Compound; Space group; System; Functional; Result
HgZn₃Se₂Te₂; P3m1; point defect In_Zn (next to 4 Se), substituted fraction x = 1/12; DFT (r2SCAN); substitution energy 0.95 eV
Sr2Pd2Ag; P4/mbm; -; SevenNet-l3i5 (machine-learned potential); "shear modulus (Hill average) 18.10 GPa; Young's modulus (Hill average) 48.36 GPa; elastic constant C11 62.56 GPa; elastic constant C12 37.10 GPa; elastic constant C13 42.70 GPa; elastic constant C33 76.66 GPa"